Crystal & Space group & Functional & Result \\
\hline
hexagonal YPdCu & P-6m2, #187 & r²SCAN & EFG tensor eigenvalue V$_{zz}$ for Cu 6.06 ×10²¹ V/m²; copper electric field gradient (EFG) asymmetry parameter 0.00; Cu NQCC (absolute value) 32.2 MHz; highest nuclear quadrupole resonance frequency of copper 16.1 MHz \\
tetragonal ordered Hf$_{0.5}$Ti$_{0.5}$VGe & I4mm, #107 & r²SCAN & net magnetization 0.0 μB per atom \\